Calculated properties

OH-terminated α-cristobalite SiO$_{2}$(101) with 4.9 single Si-OH groups per nm², band of the bend of OH bonded to Si (mixed with the Si-O stretch of OH bonded to Si; one mode per cell) at the reacting site after the step O-HfCl3* + H2Se → O-HfCl2(SeH)* + HCl (earlier: HfCl4 binds at O-H and loses Cl as HCl), 1.6 nm² surface cell; DFT-PBEsol (remark: not checked against measurements; the product may have lower forms; rough, from few k-points); infrared intensity per cell, sum of the two in-plane polarizations 28 km/mol